Calculations on substitutional N on the As site at the Ga-core undissociated 60° dislocation in gallium monoarsenide (GaAs) (#216) (Burgers vector 1/2⟨110⟩, line along ⟨110⟩, glide plane (111), core structure: glide set, with a 5/7 ring and a single period, one defect per 16.0 Å of line) with r2SCAN (remark: this method missed its lab check in Si) yield a binding energy to the dislocation (positive = attractive) at a Fermi level 0.16 eV above the VBM of 0.99 eV and a binding energy to the dislocation (positive = attractive) at a Fermi level 0.72 eV above the VBM of 1.00 eV.

Calculations on calcium interstitial at the 90° Shockley partial in elemental silicon (Si) (#227) (Burgers vector 1/6⟨112⟩, line along ⟨110⟩, glide plane (111), core structure: glide set, with the single-period reconstruction, one defect per 15.4 Å of line) with r2SCAN (remark: this method missed its lab check; the clean core has a lower form, which was corrected for) yield a binding energy to the dislocation (positive = attractive) at a Fermi level 0.08 eV above the VBM of 2.10 eV and a binding energy to the dislocation (positive = attractive) at a Fermi level 0.59 eV above the VBM of 2.19 eV.